Within PBE+D3(BJ), AuCdSb (F-43m) (remark: doubtful: it includes the strain energy of another functional's geometry) is found to have an E_f of -0.06 eV/atom. Within LDA, AuIn2AgSn (Amm2, no. 38) (remark: doubtful: it includes the strain energy of another functional's geometry) is found to have an E_f of -0.01 eV/atom.